{"formula": "ordered Mg0.5Zn0.5S", "sg": "No. 33", "xc": "GGA-PBEsol", "ε_s": 7.8}